{"compound": "gas-phase dissociation AlF3(OMe2)⁻ (in loosely held pieces) → AlF3⁻ + Me2O", "method": "ωB97M-V//ωB97X-D3(BJ)", "remark": "not checked against measurements; the ion is at best metastable; a dipole-bound anion wouldn't show in this basis", "ΔE_diss(0 K) [eV]": 0.25}
{"compound": "C2H2_ad → 2 CH_ad on Cu(111)", "method": "rev-vdW-DF2", "remark": "not checked against measurements", "reaction energy relative to isolated adsorbed species, without coadsorbate interactions [eV]": 1.83}
{"compound": "RuF5* + AlH2* -> RuF4* + AlH2F* on Al-terminated RuAl (100)", "method": "harmonic transition-state theory on optB88-vdW//rev-vdW-DF2", "remark": "the same calculation in rev-vdW-DF2 missed its lab check on barriers", "200 °C forward rate constant per site at unit coverages, log10(k/s⁻¹)": 4.3, "300 °C forward rate constant per site at unit coverages, log10(k/s⁻¹)": 5.9, "400 °C forward rate constant per site at unit coverages, log10(k/s⁻¹)": 7.1, "log10 of the site-normalized backward rate constant in s⁻¹ at unit coverages, 300 °C": -13.0}
{"compound": "V_O in a-In-Ga-Zn-O (In:Ga:Zn = 4:2:3)", "system": "168-atom sample no. 3", "method": "HSE06 (relaxed in HSE06) + transition-state theory with r²SCAN prefactors", "remark": "a learned potential made the glass; not checked against measurements; corrected for the glass's own relaxation", "log10 of the defect diffusion coefficient in cm²/s at 100 °C, with the Fermi level at the CBM and trapping at charge 0": -22.8, "log10 of the defect diffusion coefficient in cm²/s at 200 °C, with the Fermi level at the CBM and trapping at charge 0": -18.0, "log10 of the defect diffusion coefficient in cm²/s at 300 °C, with the Fermi level at the CBM and trapping at charge 0": -14.8, "log10 of the defect diffusion coefficient in cm²/s at 400 °C, with the Fermi level at the CBM and trapping at charge 0": -12.6}